First-principles data

r2SCAN gives a Zn atom (bonded to 4 O; 3.57 Å from the defect) at interstitial H (charge -1; as H on metal; nearest metals In at 1.7 Å, In at 2.4 Å, In at 3.1 Å, Zn at 3.3 Å and Zn at 3.6 Å) in amorphous In-Ga-Zn-O (In:Ga:Zn = 4:2:3) (remark: such values missed their lab check; a learned potential made the glass; usually not the lowest form at this charge) a C_Q(⁶⁷Zn) of -19.5 MHz and an asymmetry parameter η of the electric field gradient tensor of 0.69. HSE06 on r2SCAN geometries predicts that a Zn atom (bonded to 4 O; 2.48 Å from the defect) at interstitial H (charge -1; as a hydroxyl; nearest metals Zn at 2.5 Å, Zn at 2.6 Å, Ga at 2.9 Å, In at 3.4 Å and Ga at 3.5 Å) in amorphous In-Ga-Zn-O (In:Ga:Zn = 1:1:2) (remark: such values missed their lab check; a learned potential made the glass; metals trap two of the electrons, and in HSE06 such forms are almost never as stable as charge +1) has a C_Q(⁶⁷Zn) of 23.9 MHz.